First-principles data

crystal & case & functional & remark & result \\
\hline
subsurface interstitial C under the Ru(10-10) surface & 1.4 C atoms/nm², most stable site up to 2.15 Å deep & BEEF-vdW on rescaled rev-vdW-DF2 geometries & the same calculation in rev-vdW-DF2 missed its lab check on pure metals & absorption energy (C taken from gaseous CH4 minus 2 H2, negative if exothermic) 2.24 eV; energy relative to C on the surface 0.66 eV \\
interstitially dissolved boron just under the stepped (321) face of molybdenum & 1.8 B atoms/nm², most stable site 2.15 to 4.3 Å deep & RPBE on rescaled rev-vdW-DF2 geometries & the same calculation in rev-vdW-DF2 missed its lab check on pure metals & absorption energy (B taken from gaseous BH3 minus 3/2 H2, negative if exothermic) 0.55 eV; energy relative to B on the surface 1.56 eV \\
subsurface interstitial Cl under the Rh(100) surface & 1.7 Cl atoms/nm², most stable site 2.15 to 4.3 Å deep & BEEF-vdW on rescaled rev-vdW-DF2 geometries & the same calculation in rev-vdW-DF2 missed its lab check on pure metals; a host atom moved far off its site & absorption energy (Cl taken from gaseous HCl minus ½ H2, negative if exothermic) 5.28 eV; energy relative to Cl on the surface 6.53 eV \\
Al/Ni-terminated NiAl(110) with N in a subsurface interstitial position & 1.4 N atoms/nm², most stable site up to 2.15 Å deep & rev-vdW-DF2 & this method missed its lab check on pure metals & absorption energy (N taken from gaseous NH3 minus 3/2 H2, negative if exothermic) 1.39 eV; energy relative to N on the surface 0.93 eV \\
interstitial O in the subsurface of Al-terminated RuAl(100) & 1.4 O atoms/nm², most stable site up to 2.15 Å deep & BEEF-vdW on rescaled rev-vdW-DF2 geometries & the same calculation in rev-vdW-DF2 missed its lab check on pure metals & absorption energy (O taken from gaseous H2O minus H2, negative if exothermic) 2.69 eV; energy relative to O on the surface 3.92 eV \\
subsurface interstitial H under the Al/Sc-terminated Al3Sc(111) surface & 1.1 H atoms/nm², most stable site 2.15 to 4.3 Å deep & RPBE on rescaled rev-vdW-DF2 geometries & the same calculation in rev-vdW-DF2 missed its lab check on pure metals & absorption energy (H taken from gaseous ½ H2, negative if exothermic) 0.59 eV; energy relative to H on the surface 0.89 eV \\
interstitial Cl in the subsurface of Si-terminated CoSi$_2$(111) & 2.0 Cl atoms/nm², most stable site up to 2.58 Å deep & r2SCAN+rVV10 on rescaled rev-vdW-DF2 geometries & the same calculation in rev-vdW-DF2 missed its lab check on pure metals; the thin clean slab is slightly more stable with its upper planes slid; metastable, as a structure with a displaced host atom lies over 1 eV lower & absorption energy (Cl taken from gaseous HCl minus ½ H2, negative if exothermic) 5.80 eV; energy relative to Cl on the surface 6.80 eV \\
interstitial boron just below the silicon-terminated (112) surface of tetragonal MoSi$_2$ & 1.2 B atoms/nm², most stable site 2.15 to 4.3 Å deep & BEEF-vdW on rescaled rev-vdW-DF2 geometries & the same calculation in rev-vdW-DF2 missed its lab check on pure metals & absorption energy (B taken from gaseous BH3 minus 3/2 H2, negative if exothermic) -0.20 eV; energy relative to B on the surface -0.45 eV \\
subsurface interstitial P under the Si-terminated MnP-type RhSi(011) surface & axes b < a < c, 1.3 P atoms/nm², most stable site 2.15 to 4.3 Å deep & r2SCAN+rVV10 on rescaled rev-vdW-DF2 geometries & the same calculation in rev-vdW-DF2 missed its lab check on pure metals; a whole plane shifted sideways, so it may depend on the slab's size; metastable, as a structure with a displaced host atom lies lower & absorption energy (P taken from gaseous PH3 minus 3/2 H2, negative if exothermic) 2.30 eV; energy relative to P on the surface 3.24 eV \\
subsurface interstitial O under the Al/Co-terminated CoAl(110) surface & 1.5 O atoms/nm², most stable site up to 2.15 Å deep & BEEF-vdW on rescaled rev-vdW-DF2 geometries & the same calculation in rev-vdW-DF2 missed its lab check on pure metals & absorption energy (O taken from gaseous H2O minus H2, negative if exothermic) 1.53 eV; energy relative to O on the surface 2.27 eV \\
subsurface interstitial O under the Al-terminated θ-CuAl2(001) surface & 1.4 O atoms/nm², most stable site 2.15 to 5 Å deep & RPBE on rescaled rev-vdW-DF2 geometries & the same calculation in rev-vdW-DF2 missed its lab check on pure metals & absorption energy (O taken from gaseous H2O minus H2, negative if exothermic) -0.78 eV; energy relative to O on the surface 0.90 eV \\
Ni/Si-terminated NiSi(111) with C in a subsurface interstitial position & axes b < a < c, 1.3 C atoms/nm², most stable site 2.15 to 4.3 Å deep & BEEF-vdW on rescaled rev-vdW-DF2 geometries & the same calculation in rev-vdW-DF2 missed its lab check on pure metals & absorption energy (C taken from gaseous CH4 minus 2 H2, negative if exothermic) 3.45 eV; energy relative to C on the surface 1.51 eV \\
subsurface interstitial Cl under the Al-terminated Al3Ta(110) surface & 1.4 Cl atoms/nm², most stable site 2.15 to 5 Å deep & BEEF-vdW on rescaled rev-vdW-DF2 geometries & the same calculation in rev-vdW-DF2 missed its lab check on pure metals; metastable, as a structure with a displaced host atom lies over 1 eV lower & absorption energy (Cl taken from gaseous HCl minus ½ H2, negative if exothermic) 5.63 eV; energy relative to Cl on the surface 7.16 eV \\
subsurface interstitial F under the Si-terminated NiSi2(111) surface & 2.0 F atoms/nm², most stable site up to 2.58 Å deep & r2SCAN+rVV10 on rescaled rev-vdW-DF2 geometries & the same calculation in rev-vdW-DF2 missed its lab check on pure metals & absorption energy (F taken from gaseous HF minus ½ H2, negative if exothermic) 2.37 eV; energy relative to F on the surface 4.09 eV \\